Calculated properties

Q: What does DFT-r2SCAN give for the (101̄) surface plane of TiAl₂O₅ (space group Cc, #9) (remark: may be polar)?
A: The specific surface energy is 1.70 J/m².

Q: What does DFT-r2SCAN give for BeMgF₄ (space group I4₁/a, #88)?
A: The modulus of rigidity (G) is 42 GPa and the Young's modulus is 110 GPa.